trigonal CaCeCu2Si2 (P-3m1) was studied in DFT-r2SCAN, where its shortest Cu–Si distance equals 2.40 Å, its shortest Ce–Si distance equals 3.02 Å and its shortest Ca–Cu distance equals 3.11 Å.